Rb2ZnO2 [I4/mmm]
functional: r2SCAN+rVV10 with independent particles and HSE06's gap, where absorption reaches 1 per μm
remark: 0.92 eV above the gap
photon energy at which the absorption coefficient reaches 1 μm⁻¹: 4.36 eV

K2CdGe2F12 [P-4], gap: G0W0, wavelength: 193, thickness: 500
functional: r2SCAN with independent particles and G0W0's gap, where absorption reaches 1 per μm
remark: 0.48 eV above the gap
photon energy at which the absorption coefficient reaches 1 μm⁻¹: 10.62 eV

Cs2ScInBr6 [Fm-3m]
functional: r2SCAN+rVV10 with independent particles and HSE06's gap, where absorption reaches 1 per μm
photon energy at which the absorption coefficient reaches 1 μm⁻¹: 3.16 eV

Cd2P2Se6 [R-3]
functional: r2SCAN+rVV10 with independent particles and r2SCAN+rVV10's gap, where absorption reaches 1 per μm
remark: by direct transitions alone, 0.66 eV above the indirect gap
photon energy at which the absorption coefficient reaches 1 μm⁻¹: 2.30 eV

hexagonal ZnIn2S4 [P3m1]
functional: r2SCAN+rVV10 with independent particles and HSE06's gap, where absorption reaches 1 per μm
remark: 0.58 eV above the gap
photon energy at which the absorption coefficient reaches 1 μm⁻¹: 1.65 eV

Tl3SbTe3 [P1], gap: HSE06, wavelength: 589, thickness: 500
functional: r2SCAN+rVV10 with independent particles and HSE06's gap, where absorption reaches 1 per μm
remark: by direct transitions alone, 0.48 eV above the indirect gap
photon energy at which the absorption coefficient reaches 1 μm⁻¹: 1.29 eV

In3PO4 [P63]
functional: r2SCAN+rVV10 with independent particles and HSE06's gap, where absorption reaches 1 per μm
remark: by direct transitions alone, 1.01 eV above the indirect gap
photon energy at which the absorption coefficient reaches 1 μm⁻¹: 1.87 eV

antifluorite K2O [Fm-3m]
functional: r2SCAN with independent particles and HSE06's gap, where absorption reaches 1 per μm
remark: by direct transitions alone, 0.51 eV above the indirect gap
photon energy at which the absorption coefficient reaches 1 μm⁻¹: 3.66 eV

Rb4Au3Br [Im-3m]
functional: r2SCAN+rVV10 with independent particles and r2SCAN+rVV10's gap, where absorption reaches 1 per μm
photon energy at which the absorption coefficient reaches 1 μm⁻¹: 1.53 eV

half-Heusler TiNiSn [F-43m]
functional: an independent-particle absorption spectrum (r2SCAN, shifted to HSE06's gap)
remark: by direct transitions alone, 0.99 eV above the indirect gap
photon energy at which the absorption coefficient reaches 1 μm⁻¹: 1.59 eV

Mg2TaN3 [C2/c]
functional: r2SCAN with independent particles and HSE06's gap, where absorption reaches 1 per μm
remark: by direct transitions alone, 1.14 eV above the indirect gap
photon energy at which the absorption coefficient reaches 1 μm⁻¹: 2.75 eV

CuAlSn2P4 [I-4], gap: HSE06, wavelength: 589, thickness: 100
functional: r2SCAN with independent particles and HSE06's gap, where absorption reaches 1 per μm
photon energy at which the absorption coefficient reaches 1 μm⁻¹: 1.55 eV

HgGaAsS [R3m]
functional: an independent-particle absorption spectrum (r2SCAN, shifted to HSE06's gap)
photon energy at which the absorption coefficient reaches 1 μm⁻¹: 0.87 eV
high-frequency dielectric constant ε_∞ in the independent-particle approximation: 9.59
spread of the absorption onset energy E_onset between polarisations: 0.49 eV
calculated energy of the absorption threshold above the fundamental gap: 0.05 eV

HfSb2O6 [P3]
functional: r2SCAN with independent particles and HSE06's gap, where absorption reaches 1 per μm
photon energy at which the absorption coefficient reaches 1 μm⁻¹: 3.14 eV

AuPO4 [C2/c]
functional: r2SCAN+rVV10 with independent particles and HSE06's gap, where absorption reaches 1 per μm
photon energy at which the absorption coefficient reaches 1 μm⁻¹: 3.79 eV

BaSn4Ta4O15 [Cm], gap: G0W0, wavelength: 285, thickness: 500
functional: r2SCAN with independent particles and G0W0's gap, where absorption reaches 1 per μm
remark: by direct transitions alone, 0.17 eV above the indirect gap
photon energy at which the absorption coefficient reaches 1 μm⁻¹: 3.98 eV

ZnTe4Cl4 [I-4]
functional: an independent-particle absorption spectrum (r2SCAN+D4, shifted to HSE06's gap)
remark: by direct transitions alone, 0.64 eV above the indirect gap
photon energy at which the absorption coefficient reaches 1 μm⁻¹: 1.82 eV

ordered Sn0.5Ge0.5S [Pmn21]
functional: r2SCAN with independent particles and optB86b-vdW's gap, where absorption reaches 1 per μm
remark: by direct transitions alone, 0.43 eV above the indirect gap
photon energy at which the absorption coefficient reaches 1 μm⁻¹: 1.20 eV

Tl3NbTe4 [I-43m], gap: HSE06, wavelength: 589, thickness: 500
functional: r2SCAN+rVV10 with independent particles and HSE06's gap, where absorption reaches 1 per μm
photon energy at which the absorption coefficient reaches 1 μm⁻¹: 1.85 eV

Cs2TeO3 [P321]
functional: an independent-particle absorption spectrum (r2SCAN, shifted to HSE06's gap)
remark: by direct transitions alone, 0.16 eV above the indirect gap
photon energy at which the absorption coefficient reaches 1 μm⁻¹: 4.87 eV

Ba2HgBr6 [Fm-3m]
functional: an independent-particle absorption spectrum (r2SCAN, shifted to HSE06's gap)
photon energy at which the absorption coefficient reaches 1 μm⁻¹: 3.74 eV
high-frequency dielectric constant ε_∞ in the independent-particle approximation: 3.98
spread of the absorption onset energy E_onset between polarisations: 0.00 eV
calculated energy of the absorption threshold above the fundamental gap: 1.02 eV

LiZnAs [P63mc], gap: HSE06, wavelength: 1550, thickness: 500
functional: r2SCAN with independent particles and HSE06's gap, where absorption reaches 1 per μm
photon energy at which the absorption coefficient reaches 1 μm⁻¹: 1.44 eV

rocksalt SrTe
functional: r2SCAN with independent particles and HSE06's gap, where absorption reaches 1 per μm
remark: by direct transitions alone, 0.80 eV above the indirect gap
photon energy at which the absorption coefficient reaches 1 μm⁻¹: 3.30 eV

Sr2TiSnO6 [P21/c]
functional: an independent-particle absorption spectrum (r2SCAN, shifted to G0W0's gap)
photon energy at which the absorption coefficient reaches 1 μm⁻¹: 5.42 eV
optical anisotropy Δn (230 nm): 0.015
RI at 230 nm: 2.68
calculated energy of the absorption threshold above the fundamental gap: 0.14 eV

cubic perovskite CsSnCl3
functional: r2SCAN+rVV10 with independent particles and HSE06's gap, where absorption reaches 1 per μm
photon energy at which the absorption coefficient reaches 1 μm⁻¹: 1.17 eV

Rb2Hg3Sn2F12 [C2/m]
functional: r2SCAN+rVV10 with independent particles and HSE06's gap, where absorption reaches 1 per μm
remark: by direct transitions alone, 0.10 eV above the indirect gap
photon energy at which the absorption coefficient reaches 1 μm⁻¹: 3.50 eV

Ba3YSb2O9 [Immm], gap: G0W0, wavelength: 285, thickness: 500
functional: r2SCAN with independent particles and G0W0's gap, where absorption reaches 1 per μm
remark: by direct transitions alone, 0.24 eV above the indirect gap
photon energy at which the absorption coefficient reaches 1 μm⁻¹: 3.67 eV

Cd3Ti4S8Cl6 [P-3]
functional: an independent-particle absorption spectrum (r2SCAN+D4, shifted to HSE06's gap)
photon energy at which the absorption coefficient reaches 1 μm⁻¹: 0.79 eV
high-frequency dielectric constant ε_∞ in the independent-particle approximation: 8.67
IPA birefringence Δn(0) in the static limit: 0.786
zero-frequency IPA refractive index n(0): 2.94
calculated energy of the absorption threshold above the fundamental gap: 0.11 eV

RbInZrBr6 [R3]
functional: r2SCAN+rVV10 with independent particles and HSE06's gap, where absorption reaches 1 per μm
remark: by direct transitions alone, 0.18 eV above the indirect gap
photon energy at which the absorption coefficient reaches 1 μm⁻¹: 3.40 eV

rock-salt BaO [Fm-3m]
functional: r2SCAN with independent particles and G0W0's gap, where absorption reaches 1 per μm
photon energy at which the absorption coefficient reaches 1 μm⁻¹: 4.08 eV

BaSnF4 [P4/nmm]
functional: r2SCAN with independent particles and HSE06's gap, where absorption reaches 1 per μm
remark: by direct transitions alone, 0.04 eV above the indirect gap
photon energy at which the absorption coefficient reaches 1 μm⁻¹: 4.62 eV

CaHgO2 [R-3m]
functional: r2SCAN+rVV10 with independent particles and HSE06's gap, where absorption reaches 1 per μm
remark: by direct transitions alone, 0.66 eV above the indirect gap
photon energy at which the absorption coefficient reaches 1 μm⁻¹: 4.47 eV